Computed values

Y3AlC3 (Pmma) | DFT-r2SCAN | resistivity ρa at room temperature 30 μΩ·cm | electrical resistivity along the b axis at room temperature 26 μΩ·cm | c-axis resistivity at room temperature 62 μΩ·cm
La(SO₄)Cl (P2₁/c) | DFT-r2SCAN | single-axis rms displacement u_rms (La, 298 K) 0.093 Å | single-axis rms displacement u_rms (S, 298 K) 0.084 Å | single-axis rms displacement u_rms (Cl, 298 K) 0.106 Å | single-axis rms displacement u_rms (O, 298 K) 0.121 Å